Computed values

rev-vdW-DF2 run on MgTiO3 (magnesium titanium trioxide) (P4mm) (remark: doubtful) finished: hole mass (harmonic mean over directions) = 1.421 m_e
DFT (PBE) run on CsPbClI2 (Pmmm), at a pressure of 4 GPa finished: hole mass (harmonic mean over directions) = 0.363 m_e
DFT (r2SCAN) run on CaIn2ZrO6 (R32), on the lattice of PbIn2ZrO6 finished: hole mass (harmonic mean over directions) = 1.598 m_e
DFT (LDA) run on In5AlP6 (P-4m2), at a pressure of 6 GPa finished: hole mass (harmonic mean over directions) = 0.181 m_e
PBE+D3(BJ) run on In2SeS (R3m) finished: hole mass (harmonic mean over directions) = 0.170 m_e, shear modulus (Hill average) = 15.59 GPa, Young's modulus (Hill average) = 39.56 GPa, elastic constant C11 = 69.02 GPa, elastic constant C12 = 22.47 GPa
DFT (PBEsol) run on WMoO6 (Pmm2) (remark: doubtful: the gap is so narrow that the bands may be inverted) finished: hole mass (harmonic mean over directions) = 1.649 m_e
DFT (PBEsol) run on ScGe2NbO8 (I-4), uniaxial strain ∥ [001]: -1% (remark: doubtful) finished: hole mass (harmonic mean over directions) = 4.029 m_e
DFT (LDA) run on ZrSn2GeSi2N8 (Pm) (remark: doubtful) finished: hole mass (harmonic mean over directions) = 1.903 m_e